Calculated properties

| crystal | space group | functional | wavenumber of the lowest-lying optical phonon at the Brillouin zone centre (negative if imaginary) [cm^-1] |
|---|---|---|---|
| C₁₈H₁₀F₂N₂O₄ | P2₁/c | rVV10 | 29.64 |
| AlW₅ | C2/m | HSE12s | 128.0 |